DFT results

WPt3 (C2/m) | r2SCAN | shear modulus 125 GPa | Young's modulus 329 GPa
CsRh8Zn2Ga2As3 (P4/mmm) | r2SCAN | shear modulus 51 GPa | Young's modulus 128 GPa
LiNbO3-type FeGaO3 | r²SCAN+U+rVV10 | shear modulus 97 GPa | Young's modulus 255 GPa
Zn2Ni(BF4)2F6 (P-3) | r²SCAN+rVV10 | shear modulus 24 GPa | Young's modulus 56 GPa
Nb3TeS3 (P63/m) | r²SCAN+rVV10 | shear modulus 40 GPa | Young's modulus 102 GPa
Nd3CuO6 (C2/m) | r2SCAN | shear modulus 51 GPa | Young's modulus 135 GPa
Pd3Se (Cmcm) | PBEsol | shear modulus 33 GPa | Young's modulus 92 GPa
Ba6Ga10Al2O23(O2) (P1) | r2SCAN | shear modulus 34 GPa | Young's modulus 88 GPa
NiNbO4 (P-1) | r2SCAN | shear modulus 80 GPa | Young's modulus 210 GPa
K2ZnO2 (Ibam) | r2SCAN | shear modulus 15 GPa | Young's modulus 40 GPa
MgHg2ZnSe4 (I-42m) | r²SCAN+rVV10 | shear modulus 16 GPa | Young's modulus 45 GPa
Ni6IrSb (Fm-3m) | r2SCAN | shear modulus 90 GPa | Young's modulus 237 GPa
K2PaF7 (C2/c) | r²SCAN+rVV10 | shear modulus 16 GPa | Young's modulus 44 GPa
CuIr24O52 (C2/m) | r2SCAN | shear modulus 75 GPa | Young's modulus 190 GPa
FeRh2O4 (I4_1/amd) | r²SCAN+U | shear modulus 52 GPa | Young's modulus 143 GPa
Ta4GaC3 (P63/mmc) | r2SCAN | shear modulus 158 GPa | Young's modulus 392 GPa
Fe5GaB2 (I4/mcm) | r2SCAN | shear modulus 109 GPa | Young's modulus 273 GPa
Sc3AsS3 (I4_132) | r2SCAN | shear modulus 46 GPa | Young's modulus 113 GPa
Zn3In3Al4SnSbN12 (P1) | r2SCAN | shear modulus 83 GPa | Young's modulus 213 GPa
Li3Y7Ge2S8 (P1) | r2SCAN | shear modulus 40 GPa | Young's modulus 98 GPa
K2Ba5Mg4Mn8As12 (I4/mmm) | r²SCAN+rVV10 | shear modulus 27 GPa | Young's modulus 68 GPa
Mg3Zr4N7 (C2/m) | r2SCAN | shear modulus 152 GPa | Young's modulus 368 GPa
CsSrRu2Rh2As4 (P-4m2) | r2SCAN | shear modulus 32 GPa | Young's modulus 82 GPa
Y3Al2B3O12 (Ia-3d) | r2SCAN | shear modulus 146 GPa | Young's modulus 361 GPa
GaAlO3 (R3c) | r2SCAN | shear modulus 132 GPa | Young's modulus 336 GPa
Ca3GeSe3S (R3m) | r²SCAN+rVV10 | shear modulus 39 GPa | Young's modulus 97 GPa
SrAgTeF (P4/nmm) | r²SCAN+rVV10 | shear modulus 25 GPa | Young's modulus 64 GPa
MS2-LiB (P63/mmc) | r2SCAN | shear modulus 34 GPa | Young's modulus 78 GPa
CrO(PO4) (P4/n) | r2SCAN | shear modulus 35 GPa | Young's modulus 80 GPa
LaSc7Au8Ge8 (P3m1) | r2SCAN | shear modulus 46 GPa | Young's modulus 121 GPa
Pd9Te8 (Fm-3m) | r2SCAN | shear modulus 16 GPa | Young's modulus 45 GPa
Zr2Ge2SbTe (P4/nmm) | r²SCAN+rVV10 | shear modulus 54 GPa | Young's modulus 125 GPa